formula & space group & system & theory & remark & result \\
\hline
amorphous In-Ga oxide (In:Ga = 2:1) & - & Ga atom (neighbours O at 1.86, 1.91, 1.91 and 2.00 Å; H at 1.77 Å; nearest metal In at 3.01 Å; 1.77 Å from the defect) at an O vacancy holding two H (charge 0; as two H on metals; the missing O was bonded to 1 In and 2 Ga; nearest metals Ga at 2.0 Å, Ga at 2.1 Å, In at 2.4 Å, In at 2.9 Å and Ga at 3.6 Å) & HSE06 on r2SCAN geometries & such values missed their lab check; a learned potential made the glass; the sign means little, as η is near 1 & C_Q(⁷¹Ga) -7.1 MHz; asymmetry η_Q of the quadrupole coupling tensor 0.99 \\
amorphous In-Ga-O with In:Ga = 1:5 & - & O atom (bonded to 3 Ga; 3.02 Å from the defect) at interstitial H (charge -1; as H on metal; nearest metals Ga at 1.5 Å, In at 2.3 Å, Ga at 2.3 Å, Ga at 3.5 Å and Ga at 3.5 Å) & LAK on r2SCAN geometries & such values missed their lab check; a learned potential made the glass; usually not the lowest form at this charge; includes a lasting rearrangement of the glass & C_Q (e²qQ/h) of ¹⁷O 4.88 MHz \\
formation of [Zr(C10H14N2O8)(H2O)2]²⁺ from [Zr(OH)2(H2O)6]²⁺ and C10H16N2O8 with release of 6 H2O in aqueous solution & - & ligand, in any protonation state: ethylenediaminetetraacetate & LC-ωPBE-D3(BJ)/SMD//B3LYP-D4 with no outer waters & not checked against measurements, and ωB97M-V/SMD's mean absolute error on binding constants is 9.3 log units & log10(K_eq) at T = 25 °C 25.2 \\
wurtzite AlN & P63mc & Ca on Al's site next to interstitial H, net spin 1 μB at charge +1 and 0 μB at charge 0 & HISS & this method missed its lab check & (+1/0) thermodynamic transition level above the valence band edge 0.93 eV; (+1/0) thermodynamic transition level below the conduction band edge 5.68 eV \\
HCOOH* → COOH* + H* step on an Rh(111) slab with 2.5 Me-amd per nm² already adsorbed & - & 1.57 nm² cell, Me-amd: N,N'-dimethylacetamidinate & r2SCAN+rVV10//rev-vdW-DF2 & the same calculation in rev-vdW-DF2 missed its lab check on clean surfaces' barriers; the barrier may be too high, as the path starts above the reactants' lowest state; the slab's lower magnetic state isn't used; the clean surface's value is doubtful; the clean surface's cell may differ in width & E_TS(covered) − E_TS(clean), both relative to the gas phase -0.22 eV \\
one Sn adatom on 4H-polytype SiC(0001) with every top Si capped by one H & - & - & transition-state theory on HSE06//r2SCAN+rVV10 with r2SCAN+rVV10's prefactor & the same calculation in r2SCAN+rVV10 missed its lab check on barriers & rate constant k_hop(25 °C) per path, easiest direction 4.5e+09 s⁻¹; rate constant k_hop(100 °C) per path, easiest direction 1.2e+10 s⁻¹ \\
α-cristobalite SiO2(101) with 4.9 single silanols per nm² & - & C atom (in C8H12Ir; bonded to H, 2 C and Ir; one of 4 alike) of the adsorbed product of the step O-H* + Ir(EtCp)(cod) → O-Ir(cod)* + EtCpH (cod = 1,5-cyclooctadiene), coverage 0.61 per nm² & r2SCAN ΔSCF on r2SCAN+rVV10 geometries & not checked against measurements; the product may have lower forms & core-level C 1s binding-energy shift (relative to C bonded to H, 2 C and Ir in gaseous Ir(EtCp)(cod), C-C 1.42 to 1.44 Å, C-Ir 2.28 Å) -0.02 eV; initial-state part of the C 1s shift (relative to C bonded to H, 2 C and Ir in gaseous Ir(EtCp)(cod), C-C 1.42 to 1.44 Å, C-Ir 2.28 Å) 0.30 eV; final-state (screening) part of the C 1s shift (relative to C bonded to H, 2 C and Ir in gaseous Ir(EtCp)(cod), C-C 1.42 to 1.44 Å, C-Ir 2.28 Å) -0.32 eV \\
(2×2) phase of fcc-site O on Pt(111) at 1/4 ML coverage & - & C atom (in C5H5Ru; bonded to H, 2 C and Ru; one of 5 alike) of the adsorbed product of the step RuCp2 → Ru(C5H5)* + C5H5*, coverage 0.94 per nm² & r2SCAN on r2SCAN+rVV10 geometries & the program warned about the relaxation's electronic state; the product may have lower forms & ground-state Bader charge of C -0.06 e; atoms-in-molecules (AIM) charge on C with the core vacancy present and its charge counted -1.21 e; gain in QTAIM electron population of the adsorbate due to the core hole (exaggerates the charge transfer) 0.85; spread of the C 1s initial-state shifts across like atoms (highest minus lowest) 0.39 eV \\
tausonite (TiSrO3) & - & vanadium replacing Ti & DD-RSH-CAM & less sure for a partly filled d or f shell; this method missed its lab check & (+1/0) thermodynamic transition level above the valence band edge 1.74 eV; (+1/0) thermodynamic transition level below the conduction band edge 2.53 eV \\
corundum (Al2O3) & - & vanadium replacing Al, net spin 1 μB at charge +1 and 2 μB at charge 0 & r2SCAN + one-dimensional multiphonon theory with HSE06 coupling & from an extrapolated curve; depends on where the coupling is taken; such values missed their lab check badly, and real capture can be far faster & hole trapping cross-section at 300 K, direct multiphonon mechanism, trap charge 0 before capture 3.2e-18 cm² \\
surface reaction SiH2C(CH3)(NCH3)2_ads → SiHC(CH3)(NCH3)2_ads + H_ads on NiSi(010) terminated by both Ni and Si atoms (axis convention b < a < c) & - & - & RPBE//rev-vdW-DF2 & - & intrinsic activation energy of the surface step, from the adsorbed reactant 0.46 eV \\
AbbA BaC-stacked antiparallel bilayer of CdI2-type ZnCl2 on GaS & - & sites lettered from the bottom, anions in capitals, strained to a common lattice & optB86b-vdW & not checked against measurements & interlayer distance between facing atomic planes 3.129 Å; potential step (top vacuum minus bottom vacuum) 74.1 mV; interlayer shear mode (SM) frequency for rigid layers 16.2 1/cm; interlayer breathing mode of rigid layers 34.3 1/cm \\
F at an O vacancy near the interface of amorphous Al2O3 with SnO(001) & - & 2.7 Å into the SnO from interface 1 & r2SCAN+rVV10 & one site in one model; includes a wider rearrangement of the stack; a lower state of another sort isn't counted; not checked against measurements & reaction energy ΔE of passivation by atom exchange with F2 molecules, for a Fermi level in the middle of the SnO band gap (ΔE < 0 if exothermic) -3.23 eV; ΔE_pass for HF → 1/2 H2 passivation (exothermic < 0), E_F at midgap of SnO -0.41 eV \\
Ru (hcp) sigma-7 (21-30)[0001] symmetric tilt boundary containing Ga & - & one solute atom per 0.61 nm² & PBEsol & only its sign in r2SCAN was checked against measurements; the host has moments that may be an artifact & change in ideal work of separation per segregant atom, Rice-Wang thermodynamic model, segregant remaining at its as-fractured site (negative if embrittling) -0.93 eV \\
reaction CH3OH* → CH3* + OH* on Ir(211) precovered with 1.6 hfac per nm² & - & 1.82 nm² cell, hfac: hexafluoroacetylacetonate & r2SCAN+rVV10//rev-vdW-DF2 & the same calculation in rev-vdW-DF2 missed its lab check on clean surfaces' barriers; the clean surface's cell may differ in width & E_TS(covered) − E_TS(clean), both relative to the gas phase -0.50 eV \\
AlH(CH3)2* decomposition to Al(CH3)2* + H* over Al/Rh-terminated RhAl(110) with 15.8 atoms/nm² of predeposited rhodium & - & 1.01 nm² cell & harmonic transition-state theory on r2SCAN+rVV10//rev-vdW-DF2 & the same calculation in rev-vdW-DF2 missed its lab check on clean surfaces' barriers; a bond is so stretched that an adsorbate may be little more than its pieces; a pose with a barely broken bond is lower; an adsorbed state may be short-lived; it may split as it lands & log10 of the rate constant of the forward reaction in s⁻¹ at 200 °C 11.6; log10 of the rate constant of the forward reaction in s⁻¹ at 300 °C 11.9; log10 of the rate constant of the forward reaction in s⁻¹ at 400 °C 12.1 \\
fluorinated monoclinic HfO2(-111) with a surface F density of 18.3 × 10¹⁴ cm⁻² & - & F atom (bonded to C; one of 2 alike) of intact adsorbed CHF3, coverage 0.76 per nm² & r2SCAN+rVV10 & the surface is metastable, as it has a lower form & length of the F–C bond 1.32 Å; height h above the top non-H atom of the adsorbate-free slab 1.2 Å \\
otherwise H-saturated Ge(001)-2×1 with in-plane strain ε∥ = +1.5% & - & reaction B2H6(g) → BH3* + BH3(g) (dissociative adsorption) at the two atoms of one dimer (bare Ge and bare Ge), 2.64 nm² cell & rev-vdW-DF2//r2SCAN+rVV10 & r2SCAN+rVV10 missed its lab check on barriers; a lower path may exist; no saddle was found & activation barrier relative to the adsorbed state 1.35 eV; maximum uphill energy along the full pathway through desorption, from any state to any later one 1.35 eV \\
amorphous phase of In-Ga-Zn-O with 1:1:2 cation stoichiometry & - & O atom (bonded to 1 In, 2 Ga and 1 Zn; 3.14 Å from the defect) at interstitial H (charge -1; as H on metal; nearest metals Zn at 1.7 Å, Ga at 1.7 Å, Zn at 2.6 Å, Ga at 3.2 Å and In at 3.3 Å) & r2SCAN & not checked against measurements; a learned potential made the glass; usually not the lowest form at this charge; includes a lasting rearrangement of the glass; without the cell's charged background, about 0.2 eV higher per unit of positive charge; with the core hole its sign may differ & O 1s binding energy shift in the initial-state approximation, relative to the O mean in the pristine film 0.07 eV; O 1s binding energy shift without final-state effects, relative to the same atom in the absence of the defect -0.07 eV \\
amorphous Ga-Zn oxide (Ga:Zn = 1:2) & - & Ga atom (bonded to 4 O; 3.41 Å from the defect) at an O vacancy holding one H (charge +1; as H on metal; the missing O was bonded to 1 Ga and 2 Zn; nearest metals Ga at 1.8 Å, Zn at 1.9 Å, Zn at 2.6 Å, Zn at 3.4 Å and Ga at 3.4 Å) & HSE06 on r2SCAN geometries & such values missed their lab check; a learned potential made the glass & C_Q(⁷¹Ga) -19.2 MHz \\
aqueous Al(OH)F(H2O)-NHAl(OH)2(H2O) + HF2⁻ reaction (Al–N cleavage, AlN cluster model) & - & 3 further explicit waters, etchant at 1 mol/L, a path on which the metal first binds the new group & PBE0-D3(BJ)/SMD//B3LYP-D4 & this method missed its lab check; no saddle was found, so a constrained structure stands in for it; includes the metal's uptake of water; the metal may hold too few waters; forms with a further bridge, which can be much lower, were left out & relative Gibbs energy of TS3 (Al-N scission, 25 °C, separated reactants = 0) -17.9 kJ mol⁻¹ \\
wurtzite GaN & - & Au interstitial, charge +1 & r2SCAN & - & 2-atom average of the Ga net atomic charge (Bader) at 3.2 Å from the defect center 1.62 e; Ga Bader charge (one atom, 3.3 Å from the defect center) 1.62 e; 2-atom average of the Ga net atomic charge (Bader) at 3.4 Å from the defect center 1.60 e; Ga Bader charge (one atom, 3.6 Å from the defect center) 1.59 e; 2-atom average of the N net atomic charge (Bader) at 3.8 Å from the defect center -1.59 e; Ga Bader charge (one atom, 5.1 Å from the defect center) 1.61 e \\
the reactant complex of the gas-phase reaction WCl5 + cyclo[OSiH2OSiH2OSiH2OSiH2] → W(OSiH2OSiH2OSiH2OSiH2Cl)Cl4 & - & doublet; second reactant: a molecular model of a siloxane ring of four Si; surface modeled: silica & PW6B95-D3(BJ)//ωB97X-D3(BJ) & not checked against measurements; strong spin-orbit coupling is left out & H(298 K) − ΣH(free reactants, 298 K) -53.3 kJ mol⁻¹ \\
cubic diamond (C) & - & pair made of a Be substitutional and a H interstitial, charge 0, spin 1/2, about Cs symmetry, nucleus: C with 3 C at 1.50 to 1.51 Å, 1 H at 1.65 Å and 1 Be at 1.80 Å, with the most spin & r2SCAN on HSE06 geometries & probably depends on the cell's size & integrated spin magnetization in the atom's Voronoi volume 0.203 electrons \\